First-principles data

Crystal & Space group & System & Method & Remark & Result & measured \\
\hline
tetragonal ordered Hf$_{0.5}$Ti$_{0.5}$O$_2$ & No. 115 & lattice fixed to that of HfSnO$_4$ & GW (G0W0@PBE) & - & theoretical band gap 3.65 eV & Hf0.5Ti0.5O2 (orthorhombic, Pbcn): optical gap = 3.42 eV (film, annealed, indirect allowed transition, XPS Hf:Ti 0.38:0.62, optical absorption) \\
trigonal Ti$_2$Co$_3$Zn & No. 164 & - & PBEsol+DMFT & - & theoretical band gap 0.00 eV & - \\
D019 V$_3$Sn & - & -1.5% biaxial (0001) strain at constant perpendicular cell length & DFT-r2SCAN & - & density of states N(E) averaged over approximately E$_F$ ± 0.2 eV 1.178 states/eV per atom; strain energy 8.156 meV per atom; direction-averaged in-plane stress σ$_{ip}$ (positive for tension) -5.618 GPa & - \\
Y3NiZn2Al3 & P-62m & - & SevenNet-l3i5 (machine-learned potential) & - & heat of formation -0.55 eV per atom & - \\
tetragonal Fe$_5$CoPd$_2$Ni$_2$ & No. 123 & biaxial ε$_∥$ = +1%, (001) plane & HISS & - & net magnetic moment μ 2.03 μ_B/atom & - \\
monoclinic C$_4$H$_4$N$_8$ & No. 14 & P = 2 GPa & r2SCAN+D3(BJ) & - & longest N bond length in the first coordination shell 1.368 angstrom; relative volume change -9.748 % & - \\
monoclinic C$_4$H$_6$ & No. 12 & biaxial ε$_∥$ = -0.75%, (001) plane & HISS & - & CBM effective mass 0.65 m_0 & - \\
monoclinic MoNbAs$_3$ & No. 12 & biaxial ε$_∥$ = -0.8%, (100) plane & DFT-HSE06 & - & theoretical band gap 0.00 eV & - \\
monoclinic V$_2$OH$_2$F$_2$ & No. 15 & under +2.4% shear between [010] and [001] & optB88-vdW & - & largest local magnetic moment (spin contribution) 1.877 μB & - \\
PbMgSeTe & P4mm & - & TASK & doubtful & CBM effective mass 0.20 m_0 & - \\
VWTa2C4 & R-3m & - & MACE-MPA-0 (machine-learned potential) & - & Voigt–Reuss–Hill shear modulus 166.3 GPa; Hill-averaged Young's modulus 430.3 GPa; elastic stiffness c11 557.5 GPa; elastic stiffness c12 207.5 GPa; elastic stiffness c13 270.2 GPa; elastic stiffness c33 515.7 GPa & - \\
tetragonal AuAlSiSe$_4$ & No. 82 & - & DFT-PBEsol & - & static dielectric constant 11.8 & - \\